Calculations on the reaction O-H* + RuCpEt(CO)2 → O-Ru(C5H5)(CO)2* + C2H6 (RuCpEt(CO)2 = dicarbonyl(cyclopentadienyl)(ethyl)ruthenium) at a full inhibitor layer of bis(dimethylamino)dimethylsilane (bound by SiMe2(NMe2)2 + H* → SiC4H12N* + C2H7N; 2.1 per nm²) on amorphous SiO2 with 4.1 OH/nm² (1.45 nm² surface unit cell, gas-phase pressure of 10 Pa) with transition-state theory on ωB97M-V//r²SCAN+rVV10 (remark: not checked against measurements; a structure isn't fully relaxed; from a constrained structure, not a true saddle; one patch of a glass that a learned potential made; the slab has a lower form; with estimated vibrations) yield a log10[k(250 °C)/s⁻¹] for the adsorbed precursor state reacting of -21.5.
With transition-state theory on optB88-vdW//r²SCAN+rVV10, we obtain for the reaction Hf(NMe2)4 → HfC8H24N4(H)* (in which the surface's O-H bond parts, with what it took from the surface in brackets; Hf(NMe2)4 = tetrakis(dimethylamido)hafnium) at a full inhibitor layer of butyl(dimethylamino)dimethylsilane (bound by SiMe2(nBu)(NMe2) + H* → SiC6H15* + C2H7N; 2.5 per nm²), less one molecule per cell, on amorphous HfO2 with 6.7 OH per nm² (1.19 nm² cell, gas at 10 Pa) (remark: not checked against measurements; one patch of a glass that a learned potential made; with estimated vibrations) a log10[k(250 °C)/s⁻¹] for the adsorbed precursor state reacting of 12.3.
With transition-state theory on r²SCAN+rVV10, we obtain for the reaction HfCl4 → HfCl3* + Cl* at a full inhibitor layer of ethanol (bound by EtOH → C2H5O* + ½ H2; 5.7 per nm²) on pristine Ru(0001) (1.57 nm² surface unit cell, gas-phase pressure of 10 Pa) (remark: not checked against measurements; a higher saddle may lie on the way; from a constrained structure, not a true saddle; the inhibitors move aside, over an unknown barrier; the top may be a constrained point on the way into the layer; with estimated vibrations) a log10[k(250 °C)/s⁻¹] for the adsorbed precursor state reacting of 6.7.
With transition-state theory on rev-vdW-DF2//r²SCAN+rVV10, we obtain for the reaction Ru(tmm)(CO)3 → Ru(tmm)(CO)2* + CO* (Ru(tmm)(CO)3 = tricarbonyl(trimethylenemethane)ruthenium) at a full inhibitor layer of hexanethiol (bound by HexSH → C6H13S* + ½ H2; 6.1 per nm²), less one molecule per cell, on pristine Cu(111) (1.48 nm² surface unit cell, gas-phase pressure of 10 Pa) (remark: not checked against measurements; an unconfirmed saddle; the inhibitors move aside, over an unknown barrier; with estimated vibrations) a log10[k(250 °C)/s⁻¹] for the adsorbed precursor state reacting of -16.4.
With transition-state theory on optB88-vdW//r²SCAN+rVV10, we obtain for the reaction C6H9* + H2O → BuCCH + OH* at a full inhibitor layer of 1-hexyne (bound by BuCCH → C6H9* + ½ H2; 5.4 per nm²) on pristine W(110) (1.48 nm² surface unit cell, gas-phase pressure of 10 Pa) (remark: r2SCAN+rVV10 missed its lab check on layers' densities and losses; with estimated vibrations) a log10[k(250 °C)/s⁻¹] for the adsorbed precursor state reacting of 7.8.
With transition-state theory on optB88-vdW//r²SCAN+rVV10, we obtain for the reaction [C4H7O2]* + Ru(EtCp)2 → EtCp* + [C4H7O2]Ru(EtCp)* (Ru(EtCp)2 = bis(ethylcyclopentadienyl)ruthenium) at a full inhibitor layer of butanoic acid (bound by nPrCOOH → C4H7O2* + ½ H2; 5.6 per nm²) on bare TiN(100) (1.78 nm² cell, gas at 10 Pa) (remark: not checked against measurements; from a constrained structure, not a true saddle; with estimated vibrations) a log10[k(250 °C)/s⁻¹] for the adsorbed precursor state reacting of -63.6.